Simulation summary

Within B1WC, TeSeO₄ (P1̄) (remark: doubtful: it includes the strain energy of another functional's geometry) is found to have a ΔE vs. Pmmn order of -29.58 meV per atom.